| crystal | case | functional | remark | transition level above valence band of 4H-SiC (0/-1) [eV] |
|---|---|---|---|---|
| C on Si's site with added F near the interface of nitrided SiO2 on the polar faces of 4H-SiC | interface 1 of nitrided SiO2 on Si-face 4H-SiC (0001), 3.2 Å into the 4H-SiC | r2SCAN | one site in one model; the same calculation in HSE06 missed its lab check | 2.06 |